Computed values

| Crystal | Symmetry | Case | measured | Theory | Remark | Result |
|---|---|---|---|---|---|---|
| trigonal SnMoSe4 | P3m1 | - | - | DFT (LDA) | doubtful | electronic density of states near the Fermi level (within about 0.2 eV) 0.301 states/eV per atom |
| trigonal Al3N2As | P3m1 | - | - | DFT (PBE) | - | electronic density of states near the Fermi level (within about 0.2 eV) 0.185 states/eV per atom; direction-averaged Drude plasma frequency 4.187 eV; basal-plane Drude plasma energy ħω_p 4.490 eV; bare c-axis plasma frequency ω_p,c 3.504 eV; product of resistivity and electron mean free path, averaged over directions 20.00 10⁻¹⁶ Ω m²; ρ_0λ within the basal plane 17.87 10⁻¹⁶ Ω m² |
| monoclinic Pt2SSe2Te | Pm | - | - | WC | - | electronic density of states near the Fermi level (within about 0.2 eV) 0.278 states/eV per atom |
| Pt3Hg | Pm-3m | - | - | SCAN | - | electronic density of states near the Fermi level (within about 0.2 eV) 0.971 states/eV per atom; Fermi velocity averaged over the Fermi surface 3.989 10⁵ m/s |
| orthorhombic Ni3Zn3Ge2 | Pmm2 | [001], [010] shear strain component = +3.38% | - | vdW-DF-C09 | - | electronic density of states near the Fermi level (within about 0.2 eV) 0.402 states/eV per atom; energy relative to the unstrained structure 2.386 meV per atom; σ_shear 1.692 GPa |
| rhombohedral CuIn3 | R-3m | - | - | DFT (PBEsol) | - | electronic density of states near the Fermi level (within about 0.2 eV) 0.370 states/eV per atom |
| tetragonal TiAu2 | I4/mmm | - | - | DFT (PBEsol) | - | electronic density of states near the Fermi level (within about 0.2 eV) 0.607 states/eV per atom; Fermi velocity averaged over the Fermi surface 2.048 10⁵ m/s; spin polarization near E_F 31.99 %; largest on-site spin moment 0.227 Bohr magnetons |
| trigonal ZrTiVN3 | P3m1 | biaxially strained by -2% in the (11-20) plane | - | DFT (PBEsol) | - | electronic density of states near the Fermi level (within about 0.2 eV) 0.488 states/eV per atom; energy relative to the unstrained structure 14.28 meV per atom; mean in-plane stress σ_∥ (positive = tensile) -11.82 GPa |
| cubic Be2HfCo | Fm-3m | - | - | r2SCAN+rVV10 | - | electronic density of states near the Fermi level (within about 0.2 eV) 0.420 states/eV per atom; Fermi velocity averaged over the Fermi surface 4.601 10⁵ m/s |
| tetragonal KSnO3 | P4mm | - | - | DFT (PBEsol) | - | electronic density of states near the Fermi level (within about 0.2 eV) 0.958 states/eV per atom |
| trigonal SnSi7 | P3m1 | biaxially strained by -1% in the (0001) plane | - | DFT (r2SCAN) | - | electronic density of states near the Fermi level (within about 0.2 eV) 0.069 states/eV per atom; energy relative to the unstrained structure 2.885 meV per atom; mean in-plane stress σ_∥ (positive = tensile) -2.116 GPa |
| tetragonal Pb3Si | P-4m2 | - | - | DFT (PBEsol) | - | electronic density of states near the Fermi level (within about 0.2 eV) 0.270 states/eV per atom; Fermi velocity averaged over the Fermi surface 6.258 10⁵ m/s; shear modulus (VRH average) 9.09 GPa; Young's modulus E in the Hill approximation 25.23 GPa; single-crystal elastic constant C11 51.94 GPa; single-crystal elastic constant C12 27.34 GPa |
| trigonal TaTiCrC | P-3m1 | - | - | DFT (r2SCAN) | - | electronic density of states near the Fermi level (within about 0.2 eV) 0.823 states/eV per atom |
| Sc2YAlP4 | Pmmm | at 5 GPa | - | DFT (LDA) | - | electronic density of states near the Fermi level (within about 0.2 eV) 0.121 states/eV per atom |
| TiZrNTe2 | - | ultrathin sheet, under an in-plane biaxial strain of +1.5% | - | DFT (r2SCAN) | - | electronic density of states near the Fermi level (within about 0.2 eV) 0.376 states/eV per atom |
| monoclinic CoPdSi2 | P21 | +1% equibiaxial strain in (001), other strain components zero | - | DFT (PBE) | - | electronic density of states near the Fermi level (within about 0.2 eV) 0.454 states/eV per atom; energy relative to the unstrained structure 2.917 meV per atom; mean in-plane stress σ_∥ (positive = tensile) 3.674 GPa |
| hexagonal Pb2Ti2P3Cl3 | P-6m2 | at 1.5 gigapascals | - | DFT (PBE) | - | electronic density of states near the Fermi level (within about 0.2 eV) 0.382 states/eV per atom |
| monoclinic Mg5Al3 | C2 | - | - | DFT (PBEsol) | - | electronic density of states near the Fermi level (within about 0.2 eV) 0.428 states/eV per atom |
| trigonal CdMn3Te4 | P-3m1 | - | - | DFT (PBE) | not the ground state | electronic density of states near the Fermi level (within about 0.2 eV) 0.592 states/eV per atom; spin polarization near E_F 10.45 %; largest on-site spin moment 3.860 Bohr magnetons |
| cubic Ti4Ge3C | P-43m | - | - | DFT (LDA) | - | electronic density of states near the Fermi level (within about 0.2 eV) 0.786 states/eV per atom |
| WMo2 | P-3m1 | -1% biaxial strain in the (0001) plane | - | DFT (r2SCAN) | - | electronic density of states near the Fermi level (within about 0.2 eV) 0.495 states/eV per atom; Fermi velocity averaged over the Fermi surface 8.141 10⁵ m/s; mean in-plane stress σ_∥ (positive = tensile) -4.797 GPa |
| Heusler TiCo2Sn | Fm-3m | - | - | DFT (PBE) | doubtful | electronic density of states near the Fermi level (within about 0.2 eV) 0.299 states/eV per atom; spin polarization near E_F 78.24 % |
| B2 MnPd | - | - | MnPd (P4/mmm): ordered moment 4.4 μB (for Mn, neutron diffraction) | DFT (PBEsol) | not the ground state | electronic density of states near the Fermi level (within about 0.2 eV) 0.554 states/eV per atom; Fermi velocity averaged over the Fermi surface 6.023 10⁵ m/s; spin polarization near E_F -41.02 %; largest on-site spin moment 3.903 Bohr magnetons |
| Ta2NbMoC3 | R3m | at 10 GPa | - | DFT (PBEsol) | - | electronic density of states near the Fermi level (within about 0.2 eV) 0.202 states/eV per atom |
| cubic BiTe | Fm-3m | biaxially strained by +1.5% in the (110) plane | - | DFT (PBEsol) | - | electronic density of states near the Fermi level (within about 0.2 eV) 0.832 states/eV per atom |
| orthorhombic PtPdSi2 | Pmn21 | biaxially strained by +2.4% in the (100) plane | - | DFT (PBE) | - | electronic density of states near the Fermi level (within about 0.2 eV) 0.268 states/eV per atom; energy relative to the unstrained structure 10.12 meV per atom; mean in-plane stress σ_∥ (positive = tensile) 4.219 GPa |
| hexagonal NiSe | - | - | - | DFT (PBEsol) | - | electronic density of states near the Fermi level (within about 0.2 eV) 0.605 states/eV per atom |
| orthorhombic NbTa3Si4 | Pmm2 | - | - | DFT (PBE) | - | electronic density of states near the Fermi level (within about 0.2 eV) 0.373 states/eV per atom |
| Mo2Pd2NiSi4 | P3m1 | - | - | DFT (PBEsol) | - | electronic density of states near the Fermi level (within about 0.2 eV) 0.490 states/eV per atom |
| TaVSe5 | I4mm | at 1 GPa | - | DFT (PBE) | - | electronic density of states near the Fermi level (within about 0.2 eV) 0.669 states/eV per atom |
| orthorhombic Si2CSn | Pmm2 | at 2.5 gigapascals | - | DFT (PBEsol) | - | electronic density of states near the Fermi level (within about 0.2 eV) 0.244 states/eV per atom; Fermi velocity averaged over the Fermi surface 8.504 10⁵ m/s |
| rhombohedral TaMoCSi | R3m | biaxially strained by -0.8% in the (0001) plane | - | DFT (r2SCAN) | - | electronic density of states near the Fermi level (within about 0.2 eV) 0.759 states/eV per atom; Fermi velocity averaged over the Fermi surface 4.018 10⁵ m/s; energy relative to the unstrained structure 1.102 meV per atom; mean in-plane stress σ_∥ (positive = tensile) -1.642 GPa |